Calculated properties

With PBEsol ΔSCF on r2SCAN+rVV10 geometries, we obtain for a surface Cu atom (bonded to 7 Cu, and to O of the adsorbate; level with the adsorbate-free surface's top heavy atom; one of 3 alike) beside the adsorbed product of the step MoO2Cl2 → MoO2Cl* + Cl* on bare (110)-oriented copper surface (surface coverage 0.93 nm⁻²) (remark: its lab check passed, but had no case like this; not fully relaxed in its magnetic state; the product may have lower forms) a core-level Cu 2p3/2 binding energy (from the Fermi level, calibrated to one measured line) of 932.50 eV and a core-level Cu 2p3/2 binding-energy shift (relative to the substrate's own line) of -0.31 eV.